Crystal; Space group; Case; Theory; Remark; Result; lab value
Lu8AsP3Sb4; I4/mmm; -; r²SCAN; -; "theoretical density 8.576 g cm⁻³; average nearest-neighbor distance 2.907 Å; lattice constant a 8.251 Å; c-axis lattice parameter 11.69 Å; Lu-site bond length averaged over the 6 nearest neighbours 2.919 Å"; -
AgYO2; P63/mmc, #194; -; HSEsol; -; calculated minimum direct band gap 4.275 eV; -
Mn2Pd5Sb; I4/mmm, #139; -; r²SCAN; -; cell volume per atom 15.5 Å^3/atom; -
HfAl2BaO6; P4/mmm, #123; -; GGA-PBEsol; -; directionally averaged hole effective mass (harmonic mean) 1.996 mₑ; -
GaFeTi; I4mm, #107; fixed VFeGa cell; GGA-PBEsol; -; elastic Debye temperature θD 442.1 K; -
chalcopyrite copper aluminium ditelluride; -; -0.75% axial strain in the [001] direction; r²SCAN; -; electron effective mass m* 0.14 mₑ; -
Ni6Ga2In; C2/m; -; PET-OMat-S (machine-learned potential); -; cell volume per atom 12.6 Å^3/atom; -
TiSiC2; P63mc, #186; +1.5% axial strain in the [11-20] direction; LDA; doubtful; directionally averaged hole effective mass (harmonic mean) 1.499 mₑ; -
Ti2SnSrO6; R3, #146; fixed SrSnHf2O6 cell; LDA+U; -; calculated E_gap 2.01 eV; -
HfSr2S4; Pbam, #55; -; mBEEF; doubtful: it includes the strain energy of another functional's geometry; formation enthalpy -2.10 eV atom⁻¹; -
Ti3Zr3C2N4; Pmm2, #25; -; GGA-PBEsol; -; cell volume per atom 10.9 Å^3/atom; -
strontium pyroniobate; Cmc21, #36; -; r2SCAN0; -; calculated E_gap 5.25 eV; band gap = 3.9 eV (layered perovskite)
CaSnCl4; C2/m; +3.6% biaxial strain in the (100) plane, other dimensions held; r2SCAN+rVV10; -; "average nearest-neighbor distance 2.801 Å; minimum distance from Ca to its nearest neighbors 2.777 Å; longest Ca–neighbour distance in the first coordination sphere 2.797 Å"; -
ordered SiS0.5Se1.5; C2/m, #12; ordered, space group C2/m, 0% unlike pairs; HSE06+D3; -; "theoretical density 3.104 g cm⁻³; average nearest-neighbor distance 2.225 Å; lattice constant a 11.90 Å; unit-cell parameter b 5.768 Å; c-axis lattice parameter 11.92 Å; β angle of the conventional unit cell 121.7 degrees"; -
ZrHf4C4; I4/m, #87; -; LDA; doubtful: it includes the strain energy of another functional's geometry; formation enthalpy -0.95 eV atom⁻¹; -
Sn2Ag2Te3; P21/c, #14; -; HSE; -; calculated E_gap 0.00 eV; -
GaCo3; Fm-3m, #225; -; vdW-DF-cx; -; net magnetization 0.99 μ_B/atom; -
AuGeSb; P213, #198; -; PET-MAD-S 1.6 (machine-learned potential); without LO-TO splitting; highest phonon wavenumber at q = 0 (without LO–TO splitting) 194 cm-1; -
C6H8S4; P1, #1; pressurized to 4 GPa; LDA; -; electron effective mass m* 2.46 mₑ; -
LiPd2Sc; Fm-3m, #225; -; MS2; -; cell volume per atom 15.6 Å^3/atom; -
InCaF6; Fm-3m, #225; (001)-plane biaxial strain: +1.5%; GGA-PBEsol; doubtful: the average over energy may be far from the value at the Fermi level itself, and can even change the other way; average DOS within approximately ±0.2 eV of the Fermi level 1.705 states/eV per atom; -
C4H4Cl2; P-1, #2; pressurized to 3 GPa; HSE06+D3; -; calculated minimum direct band gap 3.281 eV; -
PtIrBaO6; P312, #149; -; mTASK; -; net magnetization 0.33 μ_B/atom; -
stannite ZnAg2SiSe4; -; (001)-plane biaxial strain: -1.5%; TASK; -; calculated minimum direct band gap 1.801 eV; -